First-principles data

r²SCAN predicts that Li2O11Si5 [C2] has a volume per atom of 13.6 Å³/atom.